Simulation summary

aqueous [Sr(C4H4O6)(H2O)7], capped square antiprismatic, singlet, ligand bound by 2 carboxyl O, protonated at alcohol O ×2; ligand, in any protonation state: L-tartrate / ωB97M-V/SMD//B3LYP-D4 with no outer waters / IAO charge on Sr 1.77 e / intrinsic atomic orbital charge on the L-tartrate ligand -1.74 e / IAO charge per coordinated H2O (avg.) 0.00 e / maximum hydrogen IAO charge 0.421 e
aqueous [Sr(SO<sub>4</sub>)(H<sub>2</sub>O)<sub>7</sub>] complex, dodecahedral, singlet, ligand bound by 1 sulfuryl O; ligand, in any protonation state: sulfate / ωB97M-V/SMD//B3LYP-D4 with no outer waters / IAO charge on Sr 1.78 e / Σq_IAO over the SO<sub>4</sub> ligand -1.74 e / IAO charge per coordinated H2O (avg.) -0.01 e / maximum hydrogen IAO charge 0.425 e
aqueous [SrF(OH)(H<sub>2</sub>O)<sub>6</sub>] complex, distorted dodecahedral, singlet / ωB97M-V/SMD//B3LYP-D4 with no outer waters / IAO charge on Sr 1.80 e / fluorine ligand partial charge from intrinsic atomic orbital analysis -0.82 e / IAO charge per coordinated H2O (avg.) -0.03 e / net charge of the coordinated OH group in the intrinsic atomic orbital basis -0.82 e / maximum hydrogen IAO charge 0.424 e